Calculated properties

1. Zr2TiS3H3I3 (Cm): LDA volume per atom 18 Å^3/atom
2. ZrLiAsO5 (C2/c, #15): SevenNet-0 (machine-learned potential) volume per atom 14 Å^3/atom
3. Sr2MgAg (P4mm): rVV10 average DOS within approximately ±0.2 eV of the Fermi level 0.523 states/eV per atom, mean carrier speed at the Fermi energy 4.729 10⁵ m/s
4. W4GaGeC2 (P-6m2): PBEsol (remark: without LO-TO splitting) top zone-centre optical mode 642 cm⁻¹